First-principles data

## CaSnGeO₅ (C2/c, No. 15)
r²SCAN shifted to the HSE06 gap results
long-wavelength limit of the optical refractive index n_∞: 1.80
high-frequency dielectric constant: 3.25
optical constant n at 589 nm: 1.83
Δn (long-wavelength limit): 0.040
birefringence (λ = 589 nm): 0.041
V_d: 45